First-principles data

crystal	space group	system	functional	remark	result
diffusion of In along the (112̄2)[11̄00] symmetric tilt GB in hcp Ru	-	-	RPBE	the same calculation in r2SCAN missed its lab check	E(substitutional In) − E(most stable In state there) 0.00 eV; E(In_Ru + V_Ru pair) − E(most stable In state there) 1.61 eV
amorphous phase of In-Ga-Zn-O with 1:4:1 cation stoichiometry	-	O atom (bonded to 1 In, 1 Ga and 2 Zn at 1.82 to 2.24 Å), defect-free, quenched sample 6	r2SCAN	such values missed their lab check; a learned potential made the glass	¹⁷O quadrupolar coupling constant C_Q -2.01 MHz; ηQ 0.60
gallium phosphide	-	substitutional Mn impurity at the Ga site, charge 0, spin 2, about C3v symmetry, nucleus: Ga with 4 P at 2.36 to 2.37 Å, 3.86 Å from the atom with the most spin, mean of 3 alike	DD-PBE0 on HSE06 geometries	-	net unpaired spin inside the atomic Voronoi polyhedron 0.011 electrons
bare Mo(110) surface	-	C atom (bonded to H, 2 C and Mo, and to Mo of the surface; one of 2 alike) of intact adsorbed Mo(C6H6)2, coverage 0.89 per nm²	r2SCAN on r2SCAN+rVV10 geometries	partly dissociated, with a bond stretched by over 18%	atoms-in-molecules (AIM) charge on C in the ground state -0.28 e; Bader charge on C in the core-hole state, including the charge of the hole -1.19 e; number of electrons gained by the adsorbate on core-hole formation from Bader analysis, which overestimates the charge transfer 0.90
gallium arsenide	F4̄3m	Ge substituting for As at the Ga core of a 30° Shockley partial, Burgers vector 1/6⟨112⟩, line along ⟨110⟩, glide plane (111), core structure: glide set, with its core atoms paired along the line, one defect per 16.0 Å of line	HSE06 on r2SCAN geometries	the same calculation in r2SCAN missed its lab check in Si; only the best place tried, as it's hardly bound or is repelled; includes the potential of a charged line, which depends on the cell	Eb to the dislocation (Eb > 0 attractive), EF at midgap, q_core = +1, q_bulk = -1 0.07 eV
bixbyite In2O3	Ia-3	Ti on In's site next to a vacancy of O, on the In site with 6 O neighbours at a mean 2.19 Å, net spin 1 μB at charge +2 and 0 μB at charge +1, in a metastable form at charge +1	HSE06	a lower state was found; one charge is never the lowest (negative U); the pair isn't bound at some charges; from an extrapolated curve; such values missed their lab check	E(q = +1, Req of q = +2) − E(q = +1, Req of q = +1) 0.56 eV; mean number of phonons emitted (Huang–Rhys factor) on relaxing in charge state +1 from the charge +2 geometry 30
N at a subsurface interstitial site of Si-terminated NbSi₂(101̄2)	-	1.0 N atoms/nm², most stable site 2.15 to 4.3 Å deep	r2SCAN+rVV10 on rescaled rev-vdW-DF2 geometries	the same calculation in rev-vdW-DF2 missed its lab check on pure metals	E_abs = E(host + N) − E(host) − [E(NH₃, gas) − 3/2 E(H₂, gas)] 2.16 eV; energy with respect to surface-adsorbed N 2.48 eV
α-cristobalite SiO2(101) with 4.9 single silanols per nm²	-	reaction O-InMe2* → O-In(CH2)* + CH4 (hydrogen transfer between ligands; following O-H* + InMe3 → O-InMe2* + CH4; the grafted In is bonded to one O and one OH of the surface), 1.63 nm² cell	r2SCAN+rVV10	not checked against measurements; other bonds change too	energy change of reaction, final state = separated products -0.05 eV
the reaction Ru(CH2C(CH)CH2)(CO)3* → Ru(CO)3* + CH2C(CH)CH2* on Al/Ru-terminated RuAl(110)	-	-	rev-vdW-DF2	this method puts whole depositions too far uphill; a ligand is bound by another atom than usual	reaction energy with each species adsorbed separately 0.38 eV
gaseous Zr(OH)3	-	name: trihydroxozirconium	G0W0@ωB97X-D3(BJ)//ωB97X-D3(BJ)	not checked against measurements	binding energy of occupied level 7 counted down from the HOMO, degenerate levels counted once 36.1 eV; binding energy of occupied level 8 counted down from the HOMO, degenerate levels counted once 37.2 eV
aluminum nitride	-	complex formed by a substitutional B impurity at the Al site and a substitutional O impurity at the N site, charge 0, Cs symmetry, atom: the defect's B, with 3 N as neighbours	r2SCAN	-	Einstein wavenumber ν̃_E in the stiffest direction with the remaining atoms held fixed 700 cm⁻¹; ν̃_E (intermediate-stiffness axis, all other atoms fixed) 698 cm⁻¹; Einstein wavenumber along the softest principal axis (all other atoms fixed) 576 cm⁻¹
O vacancy whose neighbors include 2 N in place of 2 O, near the interface of a-HfO₂ on a-SiO₂	-	0.3 Å into the amorphous HfO2 from interface 1	HSE06	one site in one model; involves a charge at which two N have bonded as N2 or its anion	total spin magnetization in charge state +3 1 μ_B; largest Hirshfeld-projected spin on any one atom, an N atom, charge state +3 0.42 μ_B